{"compound": "rhombohedral SnMg₃Se₂Te₂", "space_group": "#160", "method": "PET-MAD-S 1.6 (machine-learned potential)", "B_0 [GPa]": 52}
{"compound": "cubic SnCuRuSc", "space_group": "#216", "system": "constrained to the ScCoCuSn lattice", "method": "PBEsol+DMFT", "maximum PM-phase persistent d-shell moment [Bohr magnetons]": 0.105, "largest instantaneous d-electron local moment [Bohr magnetons]": 1.421, "quasiparticle mass renormalization": 1.103}